Calculated properties

ordered W0.5Mo0.5Te2 (space group Cm), 2D sheet, 4-layer by r2SCAN+rVV10 => calculated Eg (direct) 0.983 eV
gamma-V2LiO5, W substituting for vanadium (8-fold site), 1 in every 8 substituted by hybrid DFT (HSE06) => calculated maximum bandgap in the neighbourhood of the Fermi energy 0.734 eV, calculated highest occupied to lowest unoccupied eigenvalue gap 0.574 eV, total spin magnetic moment of the cell 5 μ_B, largest single-site spin moment (m_max) 1.757 μ_B
rhombohedral LN (space group R3c) by DFT (PBEsol) => mean high-frequency relative permittivity 5.483, static refractive index n(0) averaged over directions 2.342, birefringence Δn (ne − no) -0.036; vs expt.: electronic permittivity = 4.5 (single crystal, at 1060 nm, square of refractive index at 1.06 um), refractive index = 2.2 (at 1060 nm, 298 K), size of the birefringence = 0.086 (single crystal, at 633 nm)
ordered In0.2Ga0.2Al0.6As(11-20) surface (space group R3m), film thickness 6.2 Å by hybrid DFT (HSE06) => calculated Eg (direct) 1.048 eV
CsNiCl3 (cesium nickel trichloride) (space group P63/mmc), (11-20) surface, film thickness 14.2 Å by MACE-MPA-0+D3(BJ) (machine-learned potential) => specific surface energy 0.3 J/m²
LuSi2 (space group P6/mmm) by DFT (r2SCAN) => DOS within ~0.4 eV of EF 0.447 states/eV per atom
ordered NbWS2.5Te0.5Se (space group Pm) by DFT (PBE) (remark: doubtful: it includes the strain energy of another functional's geometry) => ΔE_mix vs. Pm Nb2W2S5Se3 and Pm Nb2W2S5Te3 -5.310 meV per atom
CoFe7 (space group Im-3m), Mn substituting for Co, 1 in every 4 substituted by DFT (PBE) => lattice parameter along the a axis 5.683 Å, mean dopant–neighbour distance over the 8 closest atoms 2.452 Å, per-atom volume change ΔV/V0 -0.274 %
ordered Cd0.5Hg0.5Te (space group R3m), Ga substituting for Hg, 1 in every 7 substituted by DFT (LDA) (remark: doubtful) => substitutional energy 0.1 eV
Al4ZnNi(100) surface (space group I422), film thickness 6.0 Å by DFT (PBEsol) => specific surface energy 1.2 J/m²
SrRbCO3F(11-20) surface (space group P-6m2), film thickness 5.3 Å by hybrid DFT (HSE06) => E_vac − E_CBM 1.4 eV
ordered Cd2Sn0.5Si0.5O4 (space group F-43m) by DFT (r2SCAN) => calculated E_gap 1.2 eV
ordered SrZr0.5Ti0.5O3 (space group I4/m), N substituting for O (6-fold site), N doping level: 4.17% by DFT (PBEsol) => total spin magnetic moment of the cell 1 μ_B, largest single-site spin moment (m_max) 0.450 μ_B
ordered BeBr1.5Cl0.5 (space group Cm) by PBE+D3(BJ) => directionally averaged hole effective mass (harmonic mean) 3.316 m_0, Hill-averaged shear modulus GH 6.53 GPa, VRH Young's modulus 16.23 GPa, ω_max(Γ) of the simulation cell 623.1 cm⁻¹, ΔE_mix vs. Ibam BeCl2 and Ibam BeBr2 2.294 meV per atom, Poisson's ratio (Hill) 0.242
RuNbBa2O6 (space group Fm-3m) by DFT (r2SCAN) => heat of formation -2.7 eV/atom
RuNiCo2Si8 (space group Pmm2) by GFN1-xTB (tight binding) => bulk modulus 140 GPa